DFT results

formula & symmetry & theory & result \\
\hline
PuTl$_{2}$O$_{2}$Cl$_{4}$ & C2/m, no. 12 & r²SCAN+rVV10 & hole mass 8° off the a-axis 1.2 m0; m$_{h}$ at 8° to the (001) plane normal 2.4 m0; hole effective mass along b 4.1 m0 \\
MgCaCl$_{4}$ & P2/m, no. 10 & r²SCAN+rVV10 & effective mass of holes at 2° to the bc-plane normal 0.71 m0; hole effective mass m$_{h}$* at 2° from [001] 4.1 m0; hole effective mass along b 4.8 m0 \\
InYBa$_{2}$O$_{5}$ & Cmc2$_{1}$, no. 36 & r2SCAN & hole effective mass along [001] 4.4 m0; m$_{h}$* along a 6.7 m0; hole effective mass along b 12 m0 \\
C12H24B2F8GdNa5O21 & R32 & r²SCAN+rVV10 & hole effective mass m$_{h}$* in the (001) plane 25 m0 \\
NaCsC$_{2}$ & Pbcm, no. 57 & r2SCAN & m$_{h}$* along a 3.3 m0; hole effective mass along b 9.8 m0; hole effective mass along [001] 23 m0 \\
Ca$_{2}$TeSe & R$\bar{3}$m, no. 166 & r²SCAN+rVV10 & hole effective mass m$_{h}$* in the (001) plane 0.51 m0; hole effective mass along [001] 0.97 m0 \\
Rb3As & P63/mmc & r²SCAN+rVV10 & hole effective mass m$_{h}$* in the (001) plane 2.2 m0; hole effective mass along [001] 3.4 m0 \\
ZnLiCl$_{3}$ & Cmc2$_{1}$, no. 36 & r²SCAN+rVV10 & hole effective mass along b 0.97 m0; hole effective mass along [001] 3.9 m0; m$_{h}$* along a 3.9 m0 \\
Na$_{2}$CuSe$_{2}$O$_{8}$ & P$\bar{1}$, no. 2 & r2SCAN & hole mass m$_{h}$ at 7 degrees from [110] 6.9 m0; hole mass m$_{h}$ at 6 degrees from [1$\bar{1}$0] 12 m0 \\
ScNpZrO6 & P42nm & r2SCAN & hole effective mass m$_{h}$* in the (001) plane 9.4 m0 \\
C$_{3}$H$_{9}$Br$_{3}$P$_{2}$ & P2$_{1}$/c, no. 14 & r²SCAN+rVV10 & hole effective mass along b 0.94 m0; hole effective mass m$_{h}$* at 6° from [001] 3.0 m0; effective mass of holes at 6° to the bc-plane normal 23 m0 \\
CsRb2HgH5 & I4/mcm & r2SCAN & hole effective mass m$_{h}$* in the (001) plane 1.7 m0; hole effective mass along [001] 0.67 m0 \\
BaSeF$_{6}$ & R$\bar{3}$m, no. 166 & r2SCAN & hole effective mass m$_{h}$* in the (001) plane 2.8 m0; hole effective mass along [001] 31 m0 \\
Mn$_{5}$Li$_{5}$O$_{12}$ & C2/m, no. 12 & r²SCAN+U & m$_{h}$* along a 3.9 m0; hole effective mass along b 21 m0 \\
Cs2C2O4 & P21/c & r2SCAN & hole effective mass m$_{h}$* at 16° from [001] 9.5 m0; hole effective mass along b 24 m0 \\
Ag$_{2}$SeBr$_{8}$ & P$\bar{1}$, no. 2 & r²SCAN+rVV10 & hole mass 3° off the a-axis 0.90 m0; hole mass m$_{h}$ at 18 degrees from [011] 2.2 m0; hole mass m$_{h}$ at 8 degrees from [01$\bar{1}$] 5.5 m0 \\
Al$_{2}$PbSe$_{2}$S$_{2}$ & Cccm, no. 66 & r²SCAN+rVV10 & hole effective mass along b 0.33 m0; m$_{h}$* along a 1.7 m0; hole effective mass along [001] 1.9 m0 \\
PdAs2O6 & Pmna & r2SCAN & hole effective mass along b 2.1 m0; hole effective mass along [001] 24 m0; m$_{h}$* along a 29 m0 \\
NaSr2NpO6 & P21/c & r2SCAN & hole effective mass m$_{h}$* at 6° from [001] 3.1 m0; hole effective mass along b 6.9 m0; effective mass of holes at 6° to the bc-plane normal 18 m0 \\
URb$_{2}$Si$_{4}$O$_{12}$ & P$\bar{1}$, no. 2 & r2SCAN & hole mass 28° off the a-axis 38 m0 \\
LaSiP3 & Pna21 & r2SCAN & hole effective mass along [001] 1.7 m0; m$_{h}$* along a 2.5 m0; hole effective mass along b 4.6 m0 \\
alluaudite NaFe$_{3}$P$_{3}$O$_{12}$ & - & r²SCAN+U & hole effective mass along b 7.3 m0; hole effective mass along [001] 25 m0 \\
Ta$_{3}$TeI$_{3}$Br$_{4}$ & P3m1, no. 156 & r²SCAN+rVV10 & hole effective mass m$_{h}$* in the (001) plane 9.4 m0; hole effective mass along [001] 5.8 m0 \\
Rb$_{2}$Cs$_{3}$AtO$_{6}$ & C2/m, no. 12 & r2SCAN & m*$_{h}$ (∥ [101]) 2.9 m0; m*$_{h}$ (∥ [10$\bar{1}$]) 11 m0; hole effective mass along b 35 m0 \\
ScIBr2 & C2/m & r²SCAN+rVV10 & hole mass m$_{h}$ at 7 degrees from [101] 0.87 m0; hole effective mass along b 1.5 m0; hole mass m$_{h}$ at 6 degrees from [10$\bar{1}$] 2.7 m0 \\
CuSe3Br & Pmna & r2SCAN & hole effective mass along b 1.0 m0; hole effective mass along [001] 3.5 m0; m$_{h}$* along a 4.6 m0 \\
NbTiInO$_{6}$ & P$\bar{3}$1c, no. 163 & r2SCAN & hole effective mass m$_{h}$* in the (001) plane 5.2 m0; hole effective mass along [001] 1.0 m0 \\
MnPb$_{2}$Cl$_{6}$ & P4$_{2}$/mnm, no. 136 & r²SCAN+U+rVV10 & hole effective mass m$_{h}$* in the (001) plane 3.0 m0; hole effective mass along [001] 2.8 m0 \\
FeBa$_{2}$N$_{2}$ & C2/m, no. 12 & r2SCAN & effective mass of holes at 4° to the bc-plane normal 0.71 m0; hole effective mass along b 3.1 m0; hole effective mass m$_{h}$* at 4° from [001] 3.2 m0 \\
HgAs$_{2}$S$_{4}$ & C2/m, no. 12 & r²SCAN+rVV10 & m$_{h}$* along a 0.65 m0; hole effective mass along b 0.90 m0; effective hole mass along the ab-plane normal 5.1 m0 \\
livingstonite (HgSb$_{4}$S$_{8}$) & - & r²SCAN+rVV10 & hole effective mass along b 0.31 m0; hole effective mass m$_{h}$* at 2° from [001] 0.49 m0; effective mass of holes at 2° to the bc-plane normal 4.1 m0 \\
Lu$_{2}$Ba$_{2}$O$_{5}$ & Ima2, no. 46 & r2SCAN & hole effective mass along [001] 0.60 m0; hole effective mass along b 1.0 m0 \\